Computed values

hybrid DFT (HSE06) run on theta-Al₂O₃ in C2/m, no. 12, Ga_Al–Mg_Al complex, charge +1, spin 1, on the Al site with 4 O at a mean 1.77 Å and the Al site with 6 O at a mean 1.93 Å, about C1 symmetry, nucleus: O with 2 Al at 1.83 to 1.97 Å and 1 Mg at 2.12 Å, with the most spin finished: isotropic ¹⁷O hyperfine coupling a = -25.1 MHz, axial ¹⁷O hyperfine coupling b (A∥ = a + 2b) = -60.9 MHz, quadrupole coupling eQVzz/h of ¹⁷O = -13.8 MHz, field-gradient asymmetry η = 0.30, net spin on the atom (in its Voronoi cell) = 0.805 electrons, net s spin on the atom (in its PAW sphere) = 0.012 electrons
DD-PBE0 on HSE06 geometries run on ferroelectric orthorhombic HfO₂, In_Hf, charge +1, spin 1, about C1 symmetry, nucleus: O with 2 Hf at 2.12 to 2.18 Å, 1 In at 2.33 Å and 1 O at 2.42 Å, with the most spin (remark: a lower, rearranged state exists; the electron may be partly the host's own) finished: isotropic ¹⁷O hyperfine coupling a = -21.4 MHz, axial ¹⁷O hyperfine coupling b (A∥ = a + 2b) = -53.5 MHz, quadrupole coupling eQVzz/h of ¹⁷O = -11.6 MHz, net spin on the atom (in its Voronoi cell) = 0.699 electrons
DD-PBE0 on HSE06 geometries run on monoclinic ZrO₂, W_Zr, charge 0, spin 1, about C1 symmetry, nucleus: O with 1 W at 2.02 Å and 2 Zr at 2.07 to 2.18 Å, 2.02 Å from the atom with the most spin finished: isotropic ¹⁷O hyperfine coupling a = -0.39 MHz, axial ¹⁷O hyperfine coupling b (A∥ = a + 2b) = -2.11 MHz, quadrupole coupling eQVzz/h of ¹⁷O = -2.17 MHz, net spin on the atom (in its Voronoi cell) = 0.055 electrons